Formula; Space group; Case; Method; Remark; Result
quartz (silica); P3221; Mg substitutional on Si complexed with a P substitutional on Si, net spin 0 μB at charge +1 and 1 μB at charge 0, in a metastable form at charge 0; HSE06; it has rearranged away from the named sites; "mass-weighted displacement ΔQ between the charge states (+1/0) 12.03 amu^½ Å; largest displacement of an atom between the charge states (+1/0) 1.28 Å"
wurtzite aluminum nitride; P63mc; Ge substitutional on Al complexed with an Al vacancy, charge -1, spin 1/2, about Cs symmetry, nucleus: N with 3 Al at 1.87 Å, with the most spin; HSE06; -; net p spin on the atom (in its PAW sphere) 0.503 electrons
(100) face of silicon in the 2×1 reconstruction, with each dimer passivated by one NH2 and one H and NH2 confined to one side of the row; -; etch step (*Si)2(*SiH)Si(NH2) + HCl(g) → (*Si)2SiCl(NH2) + *SiH2 (HCl breaking the Si-Si dimer bond), 1.18 nm² cell; HSE06-D3(BJ)//r2SCAN+rVV10; not checked against measurements; reaction energy (from the separated reactants to the product) -1.08 eV
hexagonal MoSi2(10-11) surface (Si-terminated) containing one Ag-on-Mo point defect at a depth of 2.4 Å; -; -; rev-vdW-DF2; metastable, as a structure with a displaced host atom lies lower; "height of Ag above the clean surface's top atoms -2.38 Å; displacement of Ag from the lattice site 0.13 Å; distance from Ag to the nearest Si 2.60 Å; distance from Ag to the nearest Mo 3.05 Å; Bader charge of Ag -0.30 e; largest displacement of a host atom 0.42 Å"